First-principles data

| Compound | Symmetry | Case | Theory | Remark | Static εr |
|---|---|---|---|---|---|
| LaLuCu2O2Te2 | #99 | - | r2SCAN | - | 21 |
| Sc2ZnSnO6 | #146 | - | PBEsol | - | 18 |
| KYSe2 | #164 | - | r2SCAN | - | 11 |
| ZrTiPt2Si2 | P-4m2 | -1.6% biaxial strain in the (100) plane | PBEsol | doubtful | 22 |